DFT results

Compound	Symmetry	Theory	Elastic constant C11 [GPa]	Elastic constant C12 [GPa]	Elastic constant C13 [GPa]	Elastic constant C33 [GPa]	Elastic constant C44 [GPa]	Elastic constant C14 [GPa]
Rb4MnBr6	R-3c	r2SCAN+U+rVV10	28.1	11.4	10.0	36.1	10.9	-0.6